{"compound": "monoclinic Mg3Cd3S4Se2", "space_group": "Cm", "system": "+1.12% shear strain between [010] and [001]", "method": "PBEsol", "calculated minimum direct energy gap [eV]": 0.573}
{"compound": "CrPt2CoO4", "space_group": "C2/m", "system": "+0.75% biaxial strain in the (001) plane", "method": "SevenNet-0 (machine-learned potential)", "remark": "doubtful: it relaxed to a cell whose proportions differ from the given one's by over 8%", "strain energy [meV/atom]": 0.875, "avg. in-plane stress (+ = tension) [GPa]": 1.551}
{"compound": "Li2NiMn3O8", "space_group": "R-3m", "method": "PBE+U", "volume [Å^3/atom]": 10.2}
{"compound": "cubic KNaWCl6", "space_group": "F-43m", "method": "r2SCAN", "electronic DOS in a window of about ±0.2 eV centered on the Fermi energy [states/eV per atom]": 1.042}
{"compound": "cubic strontium tin oxide", "method": "r2SCAN", "G_Hill [GPa]": 102.5, "VRH-averaged elastic modulus E [GPa]": 256.2, "elastic constant C11 [GPa]": 327.1, "elastic constant C12 [GPa]": 92.45, "elastic constant C44 [GPa]": 93.70}
{"compound": "orthorhombic aluminum orthoniobate", "space_group": "Pnc2", "system": "-2.25% biaxial strain in the (100) plane, other dimensions held", "method": "MACE-MPA-0 (machine-learned potential)", "minimum optical phonon frequency ω_min at the Γ point (imaginary modes negative) [1/cm]": 138.2}
{"compound": "trigonal ordered Mg0.75Zn0.25S", "space_group": "P3m1", "method": "LDA", "static dielectric constant κ": 7.2}
{"compound": "trigonal ordered InSe0.75S0.25", "space_group": "P3m1", "method": "LDA", "remark": "doubtful: the gap is so narrow that the bands may be inverted", "hole eff. mass (directional harmonic avg.) [m_0]": 0.110}
{"compound": "Si5GeN8", "space_group": "Pm", "system": "-3% biaxial strain in the (001) plane", "method": "GFN1-xTB (tight binding)", "hole eff. mass (directional harmonic avg.) [m_0]": 2.089, "strain energy [meV/atom]": 21.59, "avg. in-plane stress (+ = tension) [GPa]": -10.19}
{"compound": "hexagonal FePt9", "space_group": "P-6m2", "method": "EAM (force field)", "volume [Å^3/atom]": 14.7}
{"compound": "trigonal Li3Ag5", "space_group": "P3m1", "method": "PBE", "a-axis length [Å]": 2.943, "cell length c [Å]": 18.58, "volumetric mass density [g/cc]": 6.675, "mean NN distance [Å]": 2.813}
{"compound": "MgZnO2", "space_group": "R-3m", "method": "rigid-ion Morse (force field)", "energy per atom referenced to the P-4m2 structure [meV/atom]": -117.0}